Calculated properties

HSE12s+SOC predicts that LaGaOSeS (space group P21/m) has an energy of mixing from LaGaOS2 and LaGaOSe2 in the Pbcm structure of 8.153 meV/atom.